{"compound": "β-phase Si₃N₄(0001) with surface group densities of 6.0 nm⁻² (NH₂) and 6.0 nm⁻² (NH)", "system": "reaction N-H* + Ta(NMe2)5 → N-Ta(NMe2)4* + HNMe2 (first ligand exchange), 1.50 nm² surface cell", "method": "RPBE//r²SCAN+rVV10", "remark": "not checked against measurements", "E_ads before reaction (negative = bound) [eV]": 0.52, "energy of reaction between isolated reactants and isolated products [eV]": 1.05, "pre-desorption reaction energy, from separated reactants to adsorbed products [eV]": 2.94}